methylated amorphous SiO2 (a model of SiOCH), with 2.8 Si-CH3 and 1.4 OH per nm², full inhibitor layer of 1,3-dimethylimidazol-2-ylidene (bound by IMe + H* → C5H9N2*), 1.45 nm² cell, 0.7 molecules per nm² by r2SCAN+rVV10 (remark: one more molecule would fit; one patch of a glass that a learned potential made; the slab may have a lower form; this layer may not form) -> fraction of the surface covered by the molecules' van der Waals spheres 0.21, diameter of the widest opening 9.3 Å, mean height of the molecules' top atoms above the surface 1.5 Å